Calculated properties

formula, system, functional, remark, result
"(Y, H) co-doped anatase TiO2 (2 Y_Ti + 2 H_i in 8 f.u.)", "stress-free P1 structure, lowest-energy arrangement identified", r²SCAN+rVV10, not checked against measurements; the anatase cell is partly reconstructed, mean bond distance around Ti 1.911 Å; effective number of neighbours coordinating titanium 5.1; mean bond distance around Y 2.312 Å; effective number of neighbours coordinating yttrium 6.6; mean bond distance around H 1.040 Å; effective number of neighbours coordinating hydrogen 1.1
anatase cell of 12 TiO2 units in which aluminum replaces 2 of the titanium atoms and 1 oxygen atom is missing, "lowest in energy of the arrangements tried, relaxed to σij = 0, C2/m space group", r²SCAN+rVV10, not checked against measurements, mean bond distance around Ti 1.930 Å; effective number of neighbours coordinating titanium 5.7; mean bond distance around Al 1.838 Å; effective number of neighbours coordinating aluminum 4.9